Simulation summary

Task: estimate the HSE06 result for neutral Hf(Zn) in ScHfRhZn (F-43m) (32-atom cell).
Answer: density of states within about 0.4 eV of the Fermi level 0.550 states/eV per atom

Task: estimate the mBEEF result for the (010) surface plane of Bi2InS4Cl (C2/m) (9.7 Å film) (remark: doubtful: it includes the strain energy of another functional's geometry).
Answer: surface energy 0.4 J/m²

Task: estimate the r2SCAN+D3(BJ) result for Sn(Ge) in La2GeBr2 (P-3m1) (1 in 7).
Answer: lattice constant a 4.440 Å, lattice constant c 9.866 Å, mean distance from the doped site to its 6 nearest neighbours 3.169 Å and change in volume per atom 0.845 %

Q: What does LDA give for the (101) surface plane of KRh2P2 (I4/mmm) (11.1 Å film)?
A: The density of states within about 0.2 eV of the Fermi level is 0.491 states/eV per atom.

Q: What does r2SCAN+D3(BJ) give for a 2D sheet of Hf2Ti2SnS10 (C2/m) (2 layers)?
A: The mean electron effective mass is 0.55 electron masses.

Task: estimate the SG4 result for the (001) surface plane of CaLa4N4 (I4/m) (5.3 Å film).
Answer: density of states within about 0.2 eV of the Fermi level 0.456 states/eV per atom

Task: estimate the optB88-vdW result for Co substituting for Ga in AgCd2GaS4 (Pmn21) (1 in 4).
Answer: net spin moment of the cell 3.914 μB and largest spin moment on one atom 2.411 μB

Q: What does HSE06 give for K2Ag2GeSe4 (Fddd)?
A: The computed band gap is 2.1 eV.
Experimentally, K2Ag2GeSe4 (orthorhombic) has a band gap of 2.0 eV.

Task: estimate the MS2 result for W4Ta7Mo5 (P-43m).
Answer: reflectance at 589 nm 54.04 %, refractive index at 589 nm 3.143, extinction coefficient at 589 nm 3.192 and extinction coefficient at 193 nm 3.498

Task: estimate the HSE06 result for the (110) surface plane of RhAu4 (I4/m) (13.5 Å film).
Answer: work function 5.1 eV

Task: estimate the PBEsol result for Ti(V) (site 1 of 2) in TaV3Mo4 (Pmmm) (1 in 12).
Answer: substitution energy 0.2 eV

Q: What does vdW-DF-cx give for the (100) surface plane of Sc2ZrIn (I4/mmm) (10.9 Å film)?
A: The density of states within about 0.2 eV of the Fermi level is 1.650 states/eV per atom.

Q: What does r2SCAN+SOC give for W2Rh9Ga (P4/mmm)?
A: The density of states within about 0.4 eV of the Fermi level is 0.645 states/eV per atom.

Q: What does r2SCAN+SOC give for In(Bi) in Y2BiO2 (I4/mmm) (11.1% In) (remark: doubtful)?
A: The density of states within about 0.4 eV of the Fermi level is 0.171 states/eV per atom.

Q: What does rVV10 give for a 2D sheet of neptunium(III) iodide (Cmcm) (3 layers)?
A: The ionization potential is 5.1 eV.

Q: What does r2SCAN+rVV10 give for the (0001) surface plane of MgNi2Cu3 (R-3m) (12.5 Å film)?
A: The surface energy is 1.5 J/m².

Task: estimate the r2SCAN result for neutral V(Si) (12-fold site) in Ti2MoC2Si (P3m1) (48-atom cell).
Answer: mean outward shift of the defect site's first shell of neighbours 0.007 Å and largest shift of a host atom 0.185 Å

Task: estimate the r2SCAN+SOC result for the (110) surface plane of InAu2Sb (P4/mmm) (8.4 Å film) (remark: doubtful).
Answer: work function 4.3 eV

Q: What does HSE06 give for Ag5In2Sn2 (P-1)?
A: The computed band gap is 0.0 eV.

Q: What does SOGGA11 give for neutral Au(Sc) in Sc2PdAu (P4/mmm) (32-atom cell)?
A: The density of states within about 0.4 eV of the Fermi level is 0.663 states/eV per atom.

Q: What does PET-OMat-S (machine-learned potential) give for Nb2MnPd (P4/mmm)?
A: The lowest optical phonon at the zone centre (negative if imaginary) is 89.56 cm⁻¹.

Task: estimate the PBEsol result for a neutral Te vacancy in Y2Ni2Te (P-6m2) (35-atom cell, from the pure elements).
Answer: formation energy 3.2 eV

Task: estimate the BEEF-vdW result for a 2D sheet of SrH2S2 (P-3m1) (1 layer).
Answer: cleavage energy 0.2 J/m²

Q: What does HSE06 give for BaAgSb (P-6m2)?
A: The computed widest gap near the Fermi level is 0.565 eV and the computed gap between filled and empty levels is 0.565 eV.

Task: estimate the WC result for Y2C3N6 (C2/m) (remark: doubtful: it includes the strain energy of another functional's geometry).
Answer: formation energy -0.8 eV per atom

Task: estimate the HSE06 result for I(Br) in Y3O4Br (Cmcm) (16.7% I).
Answer: lattice constant a 4.072 Å, lattice constant b 11.72 Å, lattice constant c 11.60 Å, mean distance from the doped site to its 24 nearest neighbours 3.617 Å and change in volume per atom 0.542 %

Q: What does r2SCAN give for vanadium at the tantalum position in ordered Hf0.5Zr0.5TaGe (I4mm) (1 in 10)?
A: The density of states within about 0.4 eV of the Fermi level is 0.449 states/eV per atom.

Q: What does HSEsol+SOC give for SrAuAl6 (P4/mmm)?
A: The volume is 20 Å³ per atom.

Q: What does WC give for the (001) surface of Ru2Si (C2/m) (21.7 Å film)?
A: The computed band gap is 0.0 eV.

Task: estimate the PET-OMat-S (machine-learned potential) result for Fe13CoIr2 (P4/mmm).
Answer: elastic Debye temperature 423.7 K

Q: What does PBEsol give for ordered Pt2Al0.5Ga0.5 (Pmc2_1)?
A: The computed band gap is 0.0 eV.

Task: estimate the sX-LDA result for ordered RbAsS0.5Se1.5 (P1).
Answer: computed widest gap near the Fermi level 1.925 eV and computed gap between filled and empty levels 1.925 eV